Computed values

According to DD-r²SCAN, Se on Si's site next to Se on Si's site in diamond cubic Si (Fd-3m) (in its lowest form at each charge) has a transition level above valence band (+2/+1) of 0.66 eV, a pressure coefficient of the transition level's height above the valence band (+2/+1) of -8 meV/GPa and a pressure coefficient of the transition level's depth below the conduction band (+2/+1) of -9 meV/GPa. According to transition-state theory on PBEsol, a single cobalt adatom on rhodium (111) subjected to 3% in-plane biaxial compression (remark: not checked against measurements) has a rate per path of hopping in the easiest direction (25 °C) of 1.1e+10 s⁻¹, a rate per path of hopping in the easiest direction (100 °C) of 3.4e+10 s⁻¹ and a rate per path of hopping in the easiest direction (250 °C) of 1.2e+11 s⁻¹. At the hybrid DFT (HSE06) level, Ir on Ga's site in beta-Ga2O3 (C2/m) (charge +2, spin 1, on the Ga site with 6 O at a mean 2.00 Å, about Cs symmetry, nucleus: Ga with 6 O at 1.91 to 2.11 Å, 3.13 Å from the atom with the most spin, mean of 2 alike) (remark: the isotropic part lacks core polarization) shows a principal ⁶⁹Ga hyperfine value (smallest in size) of -10.3 MHz, a principal ⁶⁹Ga hyperfine value (middle in size) of -11.2 MHz and a principal ⁶⁹Ga hyperfine value (largest in size) of -11.4 MHz. At the DD-PBE0 on HSE06 geometries level, Mg on Al's site next to interstitial Cu in α-Al2O3 (R-3c) (charge -1, spin 1/2, about C3 symmetry, nucleus: Cu with 2 Al at 2.12 to 2.35 Å and 6 O at 2.14 to 2.18 Å, part of the defect, 2.12 Å from the atom with the most spin) (remark: this charge is never the stable one) shows a net spin on the atom (in its Voronoi cell) of 0.225 electrons. According to RPBE on rescaled r²SCAN geometries, cleavage on the (10-11) plane of MoSi2 (P6222) (C40 structure, a cut that shares one atomic plane's atoms between the two sides, with Si outermost on both sides) (remark: not checked against measurements; may be of another magnetic state; treated as a metal, though r2SCAN gives it a small gap) has a relaxed work of separation (both faces together, in the 1×1 cell) of 3.74 J/m². At the r²SCAN+rVV10 level, P on Cl's site in free-standing monolayer ZrNCl (β) (remark: not checked against measurements) shows a formation energy when neutral (from black P and Cl2 gas) of 5.00 eV. According to ωB97M-V//r²SCAN+rVV10, SiMe3Cl adsorbed on bare tetragonal SrTiO3(001), TiO2-ended (coverage 0.83 per nm², intact) (remark: not checked against measurements; the real surface's reconstruction is left out; at best metastable, as a reacted form is lower in r2SCAN+rVV10) has an adsorption energy (negative if bound) of -0.86 eV. At the r²SCAN + T-matrix level, the carbon monovacancy (V_C) in 4H-silicon carbide (4H polytype, hexagonal (h) C site, charge +2) (remark: not checked against measurements; the defect's scattering is probably a little low; a charged defect's resonance can depend on the cell's size; a lower structure may have been missed; this charge state may not be the stable one) shows a lowest resonant phonon-scattering frequency (sharp or broad, from the scattering phase shifts) of 5.8 THz. According to rev-vdW-DF2, the reaction Ni(tmeda)Cl2* + Al* → Ni(tmeda)Cl* + AlCl* on Al-terminated NiAl(100) (tmeda: tetramethylethylenediamine) (remark: this method missed its lab check; the barrier may be too low, as DFT didn't follow the whole path; the barrier may be far too high, as the path may not begin at the reactant's lowest pose) has an activation barrier from the separately adsorbed reactants of 1.16 eV. At the HSE06 ΔSCF on r²SCAN+rVV10 geometries level, an O atom (bonded to H and C; donating an H bond to O) of intact adsorbed HCOOH on HfO2(001) (monoclinic, aminated, 3.8 bridging NH2 + 3.8 bridging OH per nm²) (coverage 0.95 per nm²) (remark: not checked against measurements; the surface is metastable, as it has a lower form; at best metastable, as a reacted form is lower) shows a core-level O 1s binding-energy shift (relative to O bonded to H and C in gaseous HCOOH) of -1.93 eV. At the r²SCAN+rVV10 + harmonic transition-state theory on rescaled r²SCAN geometries and vibrations level, O_{i} migration in ZrN (zirconium nitride) (Fm-3m, #225) (remark: not checked against measurements; most of the impurity would be trapped at vacancies, so a measured diffusivity would be lower) shows a log10 of the diffusivity in m²/s (100 °C) of -38.2, a log10 of the diffusivity in m²/s (400 °C) of -23.7, a log10 of the diffusivity in m²/s (800 °C) of -17.0, an activation energy of diffusion (Arrhenius slope at 400 °C) of 2.41 eV and a log10 of the diffusion prefactor D0 in m²/s (400 °C) of -5.7. According to hybrid DFT (HSE06), a V_N–H complex near the Si(001)/Si3N4 interface (2.1 Å into the amorphous Si3N4 from interface 1) (remark: one site in one model; one charge is only metastable; the glass itself may hold the carrier; includes a wider rearrangement of the stack; its rebonding leaves an atom further out short of a bond; the defect moves or rebonds away from this site; its depth differs with its charge; this method missed its lab check) has a transition level above valence band of Si (0/-2) of 1.95 eV.